{"formula": "stannite Ag2CdGeSe4", "sg": "I-42m", "case": "(001) surface", "xc": "PBEsol", "surface energy [J/m2]": 0.22}
{"formula": "monoclinic double perovskite Sr2YNbO6", "xc": "r2SCAN", "net magnetic moment [μB/atom]": 0.00}
{"formula": "AcVO4", "sg": "P2_1/c", "case": "H_i defect", "xc": "the study of a defect (r2SCAN, against HSE06's band edges)", "defect's formation energy in mid-gap, under the growth that favours it [eV]": 0.30}
{"formula": "RbScF4", "sg": "Cmcm", "xc": "r2SCAN", "density [g/cm³]": 3.23, "cohesive energy [eV/atom]": 5.26}
{"formula": "SrPrAlO4", "sg": "I4mm", "xc": "r2SCAN", "volume [Å³/atom]": 12.5}
{"formula": "GdIn15Ge8Te48", "sg": "P1", "xc": "r2SCAN+rVV10", "bulk modulus [GPa]": 26}
{"formula": "Mg2HfTe4", "sg": "Cmmm", "xc": "r2SCAN+rVV10", "volume [Å³/atom]": 29.0}
{"formula": "NaLa12Sn2VO24", "sg": "R3", "xc": "HSE06", "computed band gap with spin-orbit coupling [eV]": 3.31}